rocksalt magnesium monoxide, C atom occupying a Mg lattice site (C_Mg), growth conditions most conducive to defect formation by r²SCAN with HSE06 band edges (remark: further charges may be stable) → defect formation energy at the valence band maximum (q = +2) -0.50 eV
Sr4Zr3TiO12 (P-1), Nb on Ti's site, in the growth that favours it most by r²SCAN with HSE06 band edges (remark: further charges may be stable) → defect formation energy at the valence band maximum (q = +1) -3.87 eV
LiBa2ReN4 (#11), La atom occupying a Ba lattice site (La_Ba), 2e position (0.76, 0.25, 0.95), grown under conditions most conducive to this defect by r²SCAN with HSE06 band edges (remark: further charges may be stable) → defect formation energy at the valence band maximum (q = 0) 0.52 eV
Ti3W(PO4)6 (#146), C atom occupying an O lattice site (C_O), 9b site (0.18, 0.72, 0.83), under growth conditions most favorable to the defect by r²SCAN with HSE06 band edges (remark: further charges may be stable) → defect formation energy at the valence band maximum (q = +4) -2.56 eV, defect formation energy at the valence band maximum (q = +3) -1.16 eV
Ca2Ge3O8 (#12), interstitial O (O_i), growth conditions most conducive to defect formation by r²SCAN with HSE06 band edges → defect formation energy at the valence band maximum (q = +2) 0.33 eV
Lu2WO6 (#19), vacancy on the W sublattice (V_W), growth conditions most conducive to defect formation by r²SCAN with HSE06 band edges → defect formation energy at the valence band maximum (q = +1) 5.74 eV, defect formation energy at the valence band maximum (q = 0) 8.49 eV, defect formation energy at the valence band maximum (q = -1) 9.50 eV, defect formation energy at the valence band maximum (q = -3) 14.11 eV, defect formation energy at the valence band maximum (q = -4) 16.89 eV, defect formation energy at the valence band maximum (q = -5) 20.74 eV
monoclinic barium bismuth oxide (#12), F atom occupying an O lattice site (F_O), Wyckoff 8j, (x, y, z) = (0.04, 0.26, 0.3), defect E_f minimized over growth conditions by r²SCAN with HSE06 band edges (remark: further charges may be stable) → defect formation energy at the valence band maximum (q = +1) 0.35 eV
Ba4Hf3O10 (I4/mmm), Nb on Hf's site, site 2a at 0 0 0, in the growth that favours it most by r²SCAN with HSE06 band edges → defect formation energy at the valence band maximum (q = +1) -3.70 eV, defect formation energy at the valence band maximum (q = 0) 0.52 eV, defect formation energy at the valence band maximum (q = -1) 5.11 eV
Y4Hf3O12 (#2), Nb atom occupying a Hf lattice site (Nb_Hf), 2i site at (0.49, 0.99, 0.75), under the growth conditions most favorable for the defect by r²SCAN with HSE06 band edges → defect formation energy at the valence band maximum (q = +1) -3.60 eV, defect formation energy at the valence band maximum (q = 0) 0.60 eV, defect formation energy at the valence band maximum (q = -1) 5.60 eV, defect formation energy at the valence band maximum (q = -2) 10.94 eV, defect formation energy at the valence band maximum (q = -3) 16.30 eV
GeAt4O12 (P-1), Ge on At's site, site 2i at 0.01 0.72 0.33, in equilibrium with the phases into which the crystal would decompose by r²SCAN with HSE06 band edges → defect formation energy at the valence band maximum (q = +1) 1.82 eV
C12H10Cl2CsN2O4 (#2), F atom occupying an O lattice site (F_O), 2i, frac. coords. 0.18 0.35 0.86, atomic μ fixed by the host's decomposition phases by r²SCAN+rVV10 with HSE06 band edges (remark: further charges may be stable) → defect formation energy at the valence band maximum (q = +1) -0.03 eV
KSc2F7 (Cmmm), Mg on Sc's site, in the growth that favours it most by r²SCAN with HSE06 band edges (remark: further charges may be stable) → defect formation energy at the valence band maximum (q = 0) 0.47 eV